DFT results

Compound  Space group  Case  Theory  E_vac − EF [eV]
Pt1 Sr3 Zn3 (101̄)  C2/m  -  r²SCAN  2.63
Fe3 Ni2 (0001)  R3̄m  -  r²SCAN  3.72
L21 PrAg₂In (311)  -  -  r²SCAN  3.61
Ti1 W4 (401̄)  C2/m  -  r²SCAN  4.83
Ge3 Pt7 Sr2 Zr1 (116)  I4̄m2  -  r²SCAN  4.07
Cu2 Ga7 Ir1 (101)  P4/mnc  -  r²SCAN  4.52
Mo3 Nb4 Ti1 (123̄8)  R3̄m  -  PBEsol  3.93
C15 HfW₂ (211)  -  -  r²SCAN  4.03
Na1 Pb4 S5 (110)  I4/m  -  r²SCAN+rVV10  4.73
Hg2In2Te  R-3m  (0001) surface  r²SCAN+rVV10  3.96
Ag1 Te1 Y2 (101̄7)  R3̄m  -  r²SCAN  3.81
B3 Co1 Mn1 (151)  Cmcm  -  r²SCAN  4.78
In2 Pd8 Sb1 (113)  P4/mmm  -  r²SCAN  4.72
Ag3 Au2 Sn1 (110)  Fddd  -  r²SCAN  4.65
keithconnite (Pd₂₀Te₇)  -  (0001)-oriented surface  r²SCAN  4.66
SrAuGa  Imm2  (010) surface  r²SCAN  2.33
Ir3 O8 Ru1 (211)  Immm  -  r²SCAN  5.32
Co1 Fe1 Ho1 (013)  Imma  -  r²SCAN  3.39
As2 Ca1 Rh1 (001)  Cmcm  -  r²SCAN+rVV10  4.08
Co3N  P6322  (11-21) surface  r²SCAN  4.88
B2 Fe5 (110)  C2/c  -  r²SCAN+rVV10  4.14
Mg4 Ni1 Sr1 (100)  Pmma  spin-unpolarized  r²SCAN  3.28
Li1 O2 Ti1 (100)  I4₁/amd  -  r²SCAN+rVV10  2.00
MnOs  Pm-3m  (211) surface  r²SCAN  4.32
Ba1 Cd4 Ge2 (041)  Cmmm  -  r²SCAN  3.32
Ba1 Sn2 (112̄2)  P3̄m1  -  r²SCAN+rVV10  3.30
Th5CoSb3  P63/mcm  (10-10) surface  r²SCAN+rVV10  3.78
La2Pd4Cu3  Cmce  (011) surface  r²SCAN  3.38
Au4 Ba3 Sn4 (101)  Immm  -  r²SCAN  2.66
MnPd12Bi3  Im-3m  (110) surface  r²SCAN  4.31
Fe8 In2 Sn1 (112)  C2/m  -  r²SCAN  4.53
As1 Pt1 Sr1 (110)  P2₁3  -  r²SCAN+rVV10  2.55